DFT results

compound, symmetry, method, Bader volume averaged over C sites [Å³], Bader volume averaged over H sites [Å³], Bader volume averaged over O sites [Å³], Bader volume averaged over N sites [Å³]
C30H38N6O2, P-1, r2SCAN+rVV10, 9.1, 6.7, 13.5, 16.2